Computed values

formula, symmetry, case, theory, remark, result, lab value
CuIrAl, "Pmmm, No. 47", -, GGA-PBEsol, without LO-TO splitting, maximum zone-center phonon frequency (no LO-TO splitting) 411 cm⁻¹, -
In2O3, "C2/m, No. 12", "+2% (100) biaxial strain, out-of-plane dimension fixed", r2SCAN+D4, doubtful, hole effective mass (harmonic mean over directions) 2.253 m_e, -
Heusler Rh2CuSn, Fm-3m, "+3.6% biaxial strain in the (001) plane, other dimensions held", GGA-PBEsol, without LO-TO splitting, maximum zone-center phonon frequency (no LO-TO splitting) 183 cm⁻¹, -
ordered In0.5Ga0.5AlO3, "R3, No. 146", -, PET-OMAD-S (machine-learned potential), -, volume per atom 9.8 Å^3/atom, -
LaBiSc2O6, "P-3m1, No. 164", -, r²SCAN, -, hole effective mass (harmonic mean over directions) 1.565 m_e, -
Ag2SnCl6, "P4/mnc, No. 128", -, GGA-PBE, -, hole effective mass (harmonic mean over directions) 2.457 m_e, -
Hf2VRh, "P4/mmm, No. 123", P4/mmm atomic arrangement with 67% mixed pairs, GGA-PBEsol, -, volume per atom 17.0 Å^3/atom, -
Ca2CdSnCl8, "P4mm, No. 99", at 3 gigapascals, PBE0@PBE, -, theoretical min. direct gap 4.004 eV, -
Ga4PAs3, P3m1, -, LDA, -, volume per atom 21.7 Å^3/atom, -
fcc Rb, -, -, GGA-PBEsol, -, average DOS within approximately ±0.2 eV of the Fermi level 0.900 states/eV per atom; average band velocity magnitude at EF 7.182 10⁵ m/s, -
α-Al, -, -, PET-MAD-S 1.6 (machine-learned potential), -, compression modulus 83 GPa, bulk modulus = 76 GPa (fcc)
Zn3CdBr8, -, sheet, r²SCAN, -, conduction band minimum below the vacuum level 3.35 eV, -